Computed values

Q: What does r2SCAN give for the (11-20) face of NiAgCu2In2 (space group P3m1) (8.8 Å film)?
A: The E_vac − EF is 4.43 eV.

Q: What does PBEsol give for the (110) face of Ba3Au2Ge4 (space group C2/m) (8.3 Å film)?
A: The E_vac − EF is 3.16 eV.

Q: What does r2SCAN+rVV10 give for the (001) face of PtPd4Cu4 (space group I4/mmm) (3.7 Å film)?
A: The E_vac − EF is 5.00 eV.

Task: estimate the LDA result for the (10-10) face of Ti3Ni3Ge2Si (space group P-62m) (5.3 Å film).
Answer: E_vac − EF 3.74 eV

Task: estimate the r2SCAN result for the (010) face of Ag2PdO2 (space group Immm) (9.0 Å film).
Answer: E_vac − EF 4.91 eV

Task: estimate the PBEsol result for the (110) face of CdS (cadmium sulphide) (space group P42/mnm) (12.5 Å film) (remark: doubtful).
Answer: E_vac − EF 4.83 eV
Experiment gives CdS (P63mc) a work function of 5.01 eV.

Q: What does v2-sregTM give for the (001) face of Mg5Rh4Ga2 (space group P-1) (14.9 Å film)?
A: The E_vac − EF is 4.41 eV.

Task: estimate the HSE06 result for the (101) face of Ta5Rh4Pd (space group P4/mmm) (11.2 Å film).
Answer: E_vac − EF 4.04 eV